We ran r2SCAN on Zr3Ag2Ga4 (C2/m) and found that its computed band gap is 0.00 eV.